DFT results

Compound & Space group & System & Functional & Remark & Result \\
\hline
β-Si$_3$N$_4$(0001) surface with 6.0 NH$_2$ groups and 6.0 NH groups per nm² & - & etch step (*N)SiF3 + Cl2(g) → *NCl + SiClF3(g) (Cl2 breaking the last Si-N back bond; once the site has reacted with 2 HF; the site also has a dative bond), 1.50 nm² cell & HSE06-D3(BJ)//r2SCAN+rVV10 with a ωB97M-V cluster correction & not checked against measurements; other bonds change too; the by-product is still bonded; the reference surface relaxed to a lower form & energy of the adsorbed products relative to the separated reactants -0.51 eV; desorption energy of the gas-phase product 0.58 eV \\
substitutional fluorine impurity (F_O) in amorphous In$_2$O$_3$ & - & at an O site originally bonded to In at 2.09 Å, In at 2.14 Å, In at 2.21 Å, In at 2.27 Å & r2SCAN & a learned potential made the glass; not checked against measurements; one site in one model & Fermi level, counted upwards from the conduction band minimum, at which the ion takes two electrons and parts into a neutral O vacancy and a distant ion (charge +1) 1.02 eV \\
originally bare rutile-type SnO$_2$(110) slab with 4.7 O nm⁻² removed and 2 F added in place of each & - & removal of one surface atom as SnF4(g), 1.29 nm² cell & HSE06//r2SCAN+rVV10 & not checked against measurements; an upper bound; sensitive to the slab's thickness & E$_{rem}$, lowest value among the sites found, any ligands sourced from the surface 5.83 eV \\
o-HfO$_2$ & Pca2$_1$, no. 29 & aluminum on the hafnium site adjacent to tantalum on the hafnium site, charge -1, spin 1/2, about C1 symmetry, nucleus: O with 1 Ta at 2.11 Å and 3 Hf at 2.12 to 2.26 Å, 2.11 Å from the atom with the most spin & HSE06 & the electron may be partly the host's own; the sign means little, as η is near 1 & e²qQ/h for ¹⁷O -0.98 MHz; quadrupolar asymmetry parameter η$_Q$ 0.95 \\
W(110) slab with a p(2×1) array of O adatoms in threefold-coordinated hollows (½ monolayer) & - & surface W atom (bonded to 2 O and 10 W, and to N of the adsorbate; 1.0 Å below the adsorbate-free surface's top heavy atom) beside the adsorbed product of the step Hf(NMe2)4 → Hf(NMe2)3* + NMe2*, coverage 0.88 per nm² & PBEsol ΔSCF on r2SCAN+rVV10 geometries & its lab check passed, but had no case like this; the product may have lower forms & W 4f7/2 BE (vs. E$_F$, one-point calibration to experiment) 31.87 eV; binding energy offset of the tungsten 4f7/2 photoemission peak from the substrate's own peak 0.48 eV \\
cubic Au & Fm$\bar{3}$m, no. 225 & substitutional Hf (Au site) at the 1/2⟨110⟩ dislocation of edge character, Burgers vector 1/2⟨110⟩, line along ⟨112⟩, glide plane (111), one defect per 10.0 Å of line & PBEsol & the same calculation in r2SCAN missed its lab check in other metals & defect–dislocation interaction energy, with attraction counted as positive 0.04 eV \\
CdF$_2$ bulk phase & Fm-3m & etch reaction CdF2(s) + 2 CO(g) → CdF2(CO)2(g) & ωB97M-V//r2SCAN+rVV10 & only r2SCAN+rVV10 has a lab check's verdict & overall reaction energy per atom removed 2.82 eV \\
rhombohedrally stacked bilayer MoSi$_2$N$_4$ (AbBcBbA–BcCaCcB) & - & at +4% biaxial strain, sites lettered from the bottom, anions in capitals & LDA & not checked against measurements & VB edge position relative to E$_{vac}$ on the upper side -5.029 eV; E$_{CBM}$ w.r.t. the vacuum above the top surface -4.335 eV \\
elementary step MoCl$_5$* + Si* ⟶ MoCl$_4$* + SiCl* on Si-precovered Mo(321) at 5.4 Si per nm² & - & 1.11 nm² cell & rev-vdW-DF2 & this method missed its lab check on clean surfaces' barriers; the clean surface was searched harder than the layer; the clean surface's value is doubtful; the top lies below the separated reactants or products & difference in gas-referenced transition-state energy between the covered and clean surfaces (covered − clean) 1.72 eV \\
In-Ga-O in the amorphous phase (In:Ga at. ratio 1:5) & - & Ga atom (bonded to 5 O at 1.88 to 2.05 Å), defect-free, quenched sample 8 & r2SCAN & such values missed their lab check; a learned potential made the glass; the sign means little, as η is near 1 & quadrupole interaction constant C_Q of the ⁷¹Ga nucleus 7.5 MHz; η$_Q$ 0.92 \\
the reaction CHNH2* → CNH2* + H* on Al/Cu-terminated θ-CuAl2(101) & - & - & r2SCAN+rVV10//rev-vdW-DF2 & the same calculation in rev-vdW-DF2 missed its lab check & barrier height from the adsorbed reactant to the transition state 1.33 eV \\
polar orthorhombic Hf$_{0.5}$Zr$_{0.5}$O$_2$ (space group Pca2_1) with 3.12% of the cations replaced by Sc and 1.56% of the anions replaced by H & - & stress-free, one quasi-random Zr16Hf15ScO63H cell, uniform polarization reversal with the polar and spacer layers swapping roles & r2SCAN & not checked against measurements; another path to the same state is lower & transition-state energy for polarization switching, relative to the initial polar state 74.7 meV per formula unit \\
amorphous In-Ga-Zn oxide (In:Ga:Zn = 2:1:1) & - & Zn atom (bonded to 3 O; to 4 O without the defect; 2.86 Å from the defect) at interstitial H (charge -1; as H on metal; nearest metals In at 1.8 Å, In at 2.7 Å, Zn at 2.8 Å, Zn at 2.9 Å and Zn at 3.5 Å) & r2SCAN & not checked against measurements; a learned potential made the glass; usually not the lowest form at this charge; without the cell's charged background, about 0.2 eV higher per unit of positive charge; with the core hole its sign may differ & Zn 1s binding energy shift without final-state effects, relative to the Zn average in the defect-free film 0.38 eV; initial-state Zn 1s core-level shift (CLS) from the same atom's binding energy in the pristine structure 0.25 eV \\
orthorhombic titanium silicide (TiSi$_2$) & Cmcm, no. 63 & Re impurity, rich limits set by the pure elements or spontaneous vacancies, ignoring other compounds & PBEsol on r2SCAN geometries & the same calculation in r2SCAN missed its lab check; this route is in doubt & Q (V_Ti mechanism, equilibrium, Ti-rich, from the most stable site) 9.24 eV; equilibrium E$_a$ for Ti-vacancy-assisted diffusion from the ground-state site, Si-rich 5.32 eV \\
orthorhombic titanium silicide (TiSi) & Pnma, no. 62 & interstitial phosphorus (P$_{i}$) diffusion & r2SCAN & not checked against measurements & diffusion barrier along [010] without ZPE correction 1.44 eV; migration energy E$_m$ along [010] including zero-point energy 1.43 eV \\
gas-phase ion-pair formation e⁻ + Y(NH2)(NEtMe)2 → Y(NH2)(NEtMe)⁻ + NEtMe⁺ (rearranged) + e⁻ & - & - & B2GP-PLYP-D3(BJ)//ωB97X-D3(BJ) & not checked against measurements & 0 K thermochemical limit for the reaction 8.08 eV \\
the Pd vacancy on Si-terminated MnP-type PdSi(100) & - & ideal cut & r2SCAN & not checked against measurements; its lowest form is Si vacancy plus Si on Pd's site; another, rearranged cut of this plane is lower; this ideal face wouldn't be stable in equilibrium & hTST prefactor for jumps across [010] 31 THz; unstable-mode frequency at the saddle point, across [010] (magnitude) 1.3 THz \\
cubic intermetallic CoFe & Pm$\bar{3}$m, no. 221 & in tension along [110], other stresses relaxed & PBEsol & - & minimum eigenvalue of the acoustic tensor at 10% tensile strain 15.9 GPa; minimum eigenvalue of the acoustic tensor at 12.5% tensile strain 4.6 GPa \\
hydrogenated amorphous silicon, with 10% H (modelled as H12Si108) & - & reaction Si-Si + CH3OH → Si-OCH3 + H-Si of one molecule with one Si-Si bond, at one 2.38 Å bond picked as typical, with the attacked Si bonded to 4 Si, and the leaving Si to 4 Si at angles of 96°, 110° and 131° to the bond & r2SCAN on r2SCAN+rVV10 geometries & not checked against measurements; a learned potential made the glass; some cells of the glass have a lower form & energy of the pre-reaction complex relative to the gas-phase molecule and the bare glass 0.25 eV \\
Ga-Zn-O in the amorphous phase (Ga:Zn at. ratio 1:5) & - & O atom (neighbours Ga at 1.86 Å (which has 3 O), Ga at 1.90 Å (4 O), Zn at 2.07 Å (5 O), Zn at 2.46 Å (5 O); 2.83 Å from the defect) at an O vacancy holding one H (charge 0; as H on metal; the missing O was bonded to 1 Ga and 2 Zn; nearest metals Zn at 1.6 Å, Ga at 1.9 Å, Zn at 1.9 Å, Zn at 3.1 Å and Zn at 3.5 Å) & HSE06 on r2SCAN geometries & a learned potential made the glass; it may ionize in a larger cell; this form is never the stable one in HSE06 & integrated s spin density within the atom's PAW sphere 0.008 electrons; p-projected spin density integrated over the atomic PAW sphere 0.061 electrons \\
gas-phase reaction SiH$_3$N(CH$_3$)$_2$ + (CH$_3$)$_3$CNH$_2$ → SiH$_3$NHC(CH$_3$)$_3$ + HN(CH$_3$)$_2$ & - & - & transition-state theory with Eckart tunneling on ωB97M-V//ωB97X-D3(BJ) & this method missed its lab check on rates & log10 per-collision reaction probability (HPL, 100 °C) -20.9; log10 per-collision reaction probability (HPL, 200 °C) -18.0; log10 per-collision reaction probability (HPL, 300 °C) -16.0; log10 per-collision reaction probability (HPL, 400 °C) -14.6 \\
Co at a Ni site of the [001] Σ5 (210) symmetric tilt grain boundary in C1 (CaF2-type) NiSi$_2$ & - & substituting on the most open Ni site, one solute atom per 1.30 nm² & r2SCAN & not checked against measurements & energy change on moving the solute from a substitutional site in bulk NiSi$_2$ to the segregation site 0.46 eV \\
(V_N + H) near the interface of Al$_{0.25}$Ga$_{0.75}$N(0001) with overlying Al$_2$O$_3$ & - & 1.5 Å into the Al0.25Ga0.75N from interface 1, the Ga face, (0001), of Al0.25Ga0.75N against Al2O3 & r2SCAN & one site in one model; includes a wider rearrangement of the stack; not checked against measurements & detachment energy of hydrogen as a free atom, with the charge state staying at 0 2.71 eV \\
bare, unpassivated (10$\bar{1}$0) AlN & - & adsorbed RuCp2 (with a ligand detached from its metal), coverage 1.08 per nm² & r2SCAN on r2SCAN+rVV10 geometries & partly dissociated, with a bond stretched by over 18% & E$_{vac}$(with adsorbate) − E$_{vac}$(without adsorbate) -1.15 eV \\